SevenNet-l3i5 (machine-learned potential) run on BiTaN2S (space group P-6m2), neutral Bi vacancy, 30-atom cell, from the pure elements finished: E_form = 1.8 eV
GGA-PBEsol run on ordered Ta0.5Nb0.5C (space group P-6m2), neutral Ta-on-Nb antisite (Ta_Nb), 32-atom cell, from the pure elements finished: E_form = 0.0 eV
r²SCAN run on ordered MoS1.5Se0.5 (space group P3m1), neutral Mo-on-S antisite (Mo_S) (site 3 of 3), 24-atom cell, from the pure elements (remark: doubtful: it includes the strain energy of another functional's geometry) finished: E_form = 5.0 eV
SevenNet-l3i5 (machine-learned potential) run on AuKF4 (space group I4/mcm), neutral F monovacancy (V_F), 24-atom cell, from the pure elements finished: E_form = 2.7 eV
optB88-vdW run on Sn4As3 (space group R-3m), neutral Sn interstitial, 28-atom cell, Sn-rich (remark: doubtful: it includes the strain energy of another functional's geometry) finished: E_form = 2.2 eV
GGA-PBE run on kesterite-type ZnCu2SiSe4, neutral Zn-on-Cu antisite (Zn_Cu) (site 2 of 2), 32-atom cell, from the pure elements (remark: doubtful: it includes the strain energy of another functional's geometry) finished: E_form = 0.8 eV
PET-OMAD-S (machine-learned potential) run on PdPtSi2 (space group Pmc21), neutral Pd-on-Si antisite (Pd_Si) (next to 4 Pd, 2 Pt and 2 Si), 32-atom cell, from the pure elements finished: E_form = 0.6 eV
r²SCAN run on hcp Hf, neutral N interstitial (N_i), 36-atom cell, from the pure elements (remark: doubtful: it includes the strain energy of another functional's geometry) finished: E_form = -4.4 eV
GGA-PBEsol run on SnSi2Ge3 (space group P1), neutral Ge-on-Sn antisite (site 2 of 2), 24-atom cell, from the pure elements (remark: doubtful) finished: E_form = -0.2 eV
PBE+D3(BJ) run on Mo2SSe2Te (space group P21/m), neutral S vacancy, 24-atom cell, from the pure elements finished: E_form = 3.4 eV
DFT-LDA run on ordered Ge1.5Si1.5N4 (space group Pm), neutral Ge monovacancy (V_Ge) (site 2 of 3), 28-atom cell, from the pure elements (remark: doubtful: it includes the strain energy of another functional's geometry) finished: E_form = 9.8 eV
GGA-PBE run on delta′-Ti2N (space group I41/amd), neutral H interstitial, 30-atom cell, Ti-rich finished: E_form = -0.6 eV
r²SCAN run on ordered Hf0.25Zr0.5Ti0.25O2 (space group Pm), neutral O monovacancy (V_O) (site 4 of 8), 24-atom cell, from the pure elements (remark: doubtful: it includes the strain energy of another functional's geometry) finished: E_form = 5.0 eV
GGA-PBE run on ordered Hf0.125Ti0.875Si (space group Pm), neutral Si monovacancy (V_Si) (site 7 of 8), 32-atom cell, from the pure elements (remark: doubtful: it includes the strain energy of another functional's geometry) finished: E_form = 2.6 eV
DFT-LDA run on CoKO2 (space group Cmme), neutral native K interstitial (K_i), 32-atom cell, from the pure elements finished: E_form = 1.0 eV
PW91 run on GaIn5As3Sb3 (space group Pm), neutral As-on-Sb antisite (As_Sb) (site 1 of 3), 24-atom cell, from the pure elements (remark: doubtful: it includes the strain energy of another functional's geometry) finished: E_form = -0.5 eV
r²SCAN run on MoTiN2 (space group P-6m2), neutral Ti monovacancy (V_Ti), 36-atom cell, from the pure elements (remark: doubtful: it includes the strain energy of another functional's geometry) finished: E_form = 2.2 eV
GGA-PBEsol run on In4AlP4As (space group Cm), neutral P-on-In antisite (site 4 of 4), 30-atom cell, from the pure elements finished: E_form = 1.9 eV
PET-OMat-S (machine-learned potential) run on TiBaSi3O9 (space group P-6c2), neutral native Ti interstitial (Ti_i), 28-atom cell, from the pure elements finished: E_form = 3.4 eV
r²SCAN run on AlAg (space group Pmmn), neutral Al monovacancy (V_Al), under -1.2% of biaxial strain in the (010) plane, 32-atom cell, Ag-rich (remark: doubtful: it includes the strain energy of another functional's geometry) finished: E_form = 0.6 eV
SevenNet-0 (machine-learned potential) run on HgCd2S2Se (space group P3m1), neutral Cd monovacancy (V_Cd) (next to 1 S and 3 Se), 24-atom cell, from the pure elements finished: E_form = 2.8 eV
SevenNet-0 (machine-learned potential) run on IrO2 (space group P42/mnm), neutral N interstitial (N_i), 24-atom cell, O-rich finished: E_form = 3.4 eV
PET-MAD-S 1.6 (machine-learned potential) run on IrSrP (space group P213), neutral Ir monovacancy (V_Ir), 24-atom cell, from the pure elements finished: E_form = 1.8 eV
revPBE+D3(BJ) run on cubic spinel In2CdO4, neutral Cd monovacancy (V_Cd), 28-atom cell, from the pure elements (remark: doubtful: it includes the strain energy of another functional's geometry) finished: E_form = 6.0 eV